optB88-vdW run on TaWMo2S8 (No. 6), neutral W(Mo) defect (site 2 of 2), 24 atoms per supercell finished: density of states within about 0.4 eV of the Fermi energy = 0.238 states/eV per atom
r2SCAN run on Zr5Ti2N7 (I4/mmm), Ta substituting for Zr (site 2 of 3), 10% Ta finished: unit cell dimension a = 3.174 Å, c-axis length = 31.44 Å, ⟨d_NN⟩ (dopant site, 6-fold coordination) = 2.255 Å, volumetric strain based on volume per atom = -1.055 %
SCAN run on TaNbP2 (C2) finished: theoretical highest occupied to lowest unoccupied eigenvalue gap = 0.000 eV
r2SCAN run on Fe7Ir (No. 123) finished: unit cell dimension a = 4.109 Å, c-axis length = 5.782 Å
HISS run on (100)-oriented TiCoNi2Si2 surface (No. 11), film thickness 11.4 Å finished: theoretical E_g = 0.00 eV
LDA run on ZrSe2I2, sheet finished: EA = 4.73 eV
r2SCAN run on Sr2Pt4AlGe3 (No. 115) finished: density of states within about 0.4 eV of the Fermi energy = 0.507 states/eV per atom
SG4 run on (100)-oriented Sc5GeTe5 surface (No. 12), film thickness 18.1 Å (remark: doubtful: it includes the strain energy of another functional's geometry) finished: surface formation energy = 1.04 J/m2